First-principles data

DFT (r2SCAN) gives CsKSe in R-3m (remark: without LO-TO splitting) a highest zone-center phonon frequency of 130 cm⁻¹. HISS+SOC predicts that MgZr3 in Pm-3m has a density of states within about 0.2 eV of the Fermi level of 0.758 states/eV per atom. LDA+U gives DyHBr2 in P63/mmc a largest spin moment on one atom of 4.828 μB. DFT (r2SCAN) gives Al2GeSe in I-42d (+2% biaxial strain parallel to (001)) a volume of 24 Å³ per atom.